Computed values

formula; symmetry; functional; result
cubic BaTcO3; Pm-3m, No. 221; r2SCAN; bulk modulus 183 GPa
Sc2HfH6; P-3m1; r²SCAN+D4, with independent particles; "film's extinction coefficient k at 248 nm 1.51; film's refractive index n at 248 nm 1.68"